## InGa2AlAs4 [Pmm2]
SOGGA results
remark: without LO-TO splitting
top optical phonon: 367 cm-1

## CdHgSe2 [Cm], +1.5% biaxial strain in the (001) plane
N12 results
remark: without LO-TO splitting
top optical phonon: 172 cm-1

## Na3Au2I [P4/mmm]
SevenNet-0 (machine-learned potential) results
remark: without LO-TO splitting
top optical phonon: 157 cm-1

## Ti2N [P-3m1], in the Hf2N lattice
DFT (PBEsol) results
remark: without LO-TO splitting
top optical phonon: 480 cm-1